First-principles data

evGW@r2SCAN run on BiGa2FeO6 (No. 146) (remark: not the ground state) finished: calculated band gap Eg = 3.85 eV
PBEsol run on Rb3VTe4 (No. 217) finished: calculated band gap Eg = 0.63 eV
HSE06 run on ZrNbN (No. 129) finished: calculated band gap Eg = 0.00 eV
PBEsol+DMFT run on A15 V3Au (No. 223), +2% uniaxial strain along [110], other dimensions held finished: calculated band gap Eg = 0.00 eV; vs experiment: unstrained V3Au (A15, Pm-3n): band gap = 0 eV (a metal, no gap)
r2SCAN0 run on vysotskite (PdS) (No. 84), +1.2% uniaxial strain along [100] finished: calculated band gap Eg = 1.65 eV; vs experiment: PdS (P42/m): band gap = 1.6 eV (approximate, n-type)
PBEsol+D3 run on C2Cl4N3P (Cmcm), +1.5% biaxial strain in the (010) plane finished: calculated band gap Eg = 3.71 eV
r²SCAN run on W6PtRh (No. 123), -2% uniaxial strain along [001] finished: calculated band gap Eg = 0.00 eV
LDA run on C22H12N2O2S (No. 2), at 1.5 GPa finished: calculated band gap Eg = 0.71 eV
LC-ωPBE run on Mg3Nb6O11 (P-3m1), +1.5% biaxial strain in the (10-10) plane, other dimensions held finished: calculated band gap Eg = 6.41 eV
PBEsol+DMFT run on Fe2IrRh3Pt3 (Cm), +1% biaxial strain in the (010) plane (remark: not the ground state) finished: calculated band gap Eg = 0.00 eV
MS-B86bl run on Fe4Ni2ZnGa (P-4m2) finished: calculated band gap Eg = 0.00 eV
MN15-L run on Pd3TeSSe4 (No. 156) finished: calculated band gap Eg = 0.00 eV
HSE06+D3(BJ) run on WMo2TaSe8 (No. 156) finished: calculated band gap Eg = 0.00 eV
LDA run on NbPt2Se3Te3 (P3m1) finished: calculated band gap Eg = 0.00 eV
GW (G0W0 from r2SCAN) run on Cs2SnCl4I2 (No. 139) finished: calculated band gap Eg = 3.60 eV
GW (G0W0 from HSE06) run on MgPbSnTe3 (No. 156) finished: calculated band gap Eg = 0.51 eV
PBE0 run on Li2InGaS4 (I-42m) finished: calculated band gap Eg = 3.85 eV
TPSSh run on ZnHg2S2Se (No. 36), on the lattice of CdHg2S2Se finished: calculated band gap Eg = 0.70 eV
HSE06 run on LiSr2AgP2 (No. 187) finished: calculated band gap Eg = 1.33 eV
HSE06 run on MoIrNi (P21/m), -1.5% biaxial strain in the (001) plane finished: calculated band gap Eg = 0.00 eV
HSE12s run on Au4Li4Ge (No. 139) finished: calculated band gap Eg = 0.00 eV
optB88-vdW run on Ni2CuSn4 (No. 166) finished: calculated band gap Eg = 0.00 eV
HSE06 run on LiZrNiIn (No. 215) finished: calculated band gap Eg = 0.00 eV
PBEsol run on Ta7Pt6 (No. 166), -1% uniaxial strain along [11-20] finished: calculated band gap Eg = 0.00 eV